Q: What does HSE give for C₂₆H₂₈CoN₄O₁₂ (P1̄)?
A: The calculated least direct gap is 3.66 eV.